* Lu$_4$O [Pm$\bar{3}$m, no. 221]: r2SCAN+rVV10 volume 21.9 Å³ per atom
* AgAl$_2$ClO$_3$ [Cm, no. 8]: HSE12 volume 14.8 Å³ per atom
* AlGaN$_5$Sc$_3$ [I4mm, no. 107]: r²SCAN volume 10.5 Å³ per atom
* Mg$_5$O$_6$Zn [R32, no. 155], +1% biaxial strain parallel to (0001): r²SCAN volume 11.1 Å³ per atom